DFT results

PBE0-D3(BJ)//ωB97X-D3(BJ) predicts that the gas-phase dissociation TiF3(NMe2) → TiF2(NMe2) + F (remark: not checked against measurements) has a BDE(0 K) of 5.71 eV.
ωB97M-V//ωB97X-D3(BJ) predicts that ZrF₄(OH₂) → ZrF₃(OH₂) + F (gas phase) (remark: not checked against measurements) has a BDE(0 K) of 6.73 eV.